Formula  System  Theory  Remark  Lattice thermal conductivity reduction at room temperature [%]  Added lattice thermal resistivity Δ(1/κL) at room temperature [m K/kW]
wurtzite GaN  interstitial Fe atom, charge state +2, 4 unpaired electrons, free-carrier scattering neglected, defect concentration 1 × 10²⁰ cm⁻³, directionally averaged  HSE06 (partly with r²SCAN force constants) + T-matrix and Boltzmann transport  the same calculation in r2SCAN missed its lab check on dopants that give free carriers; the defect's scattering is probably a little low; leaves out scattering by the defect's spin or reorientation; the force constants are rough  62  7.0
3C-SiC  interstitial Co atom, N_defect = 1e20 cm^-3, charge state -1, free-carrier scattering omitted  HSE06 (partly with r²SCAN force constants) + T-matrix and Boltzmann transport  the same calculation in r2SCAN missed its lab check on dopants that give free carriers; the defect's scattering is probably a little low; may not be converged in the phonon mesh  56  2.3